First-principles data

When ScRh<sub>3</sub>Co<sub>3</sub>P<sub>4</sub> in Pm, #6 (-1.2% uniaxial strain parallel to [010]) is calculated with PET-OMat-S (machine-learned potential), the strain-induced change in total energy is 0.980 meV/atom and the applied uniaxial stress (σ > 0 for tension) is -2.090 GPa.
We ran rigid-ion Morse (force field) on zirconia in P4<sub>2</sub>/nmc, #137 (+2.4% equibiaxial strain in (001)) (remark: doubtful) and found that its strain-induced change in total energy is 28.14 meV/atom and its mean in-plane stress (negative in compression) is 16.31 GPa.
We ran PET-MAD-S 1.6 (machine-learned potential) on BeZnO2 in P3m1 (+1.5% biaxial strain in the (0001) plane) and found that its strain-induced change in total energy is 3.534 meV/atom and its mean in-plane stress (negative in compression) is 3.980 GPa.
When an isolated sheet of Hf<sub>2</sub>TiSnS<sub>8</sub> (uniaxial ΔL/L<sub>0</sub> = +1% along the in-plane direction orthogonal to a shortest lattice vector) is calculated with PET-OMat-S+D3(BJ) (machine-learned potential), the strain-induced change in total energy is 0.808 meV/atom and the uniaxial stress (tension positive) is 0.684 N/m.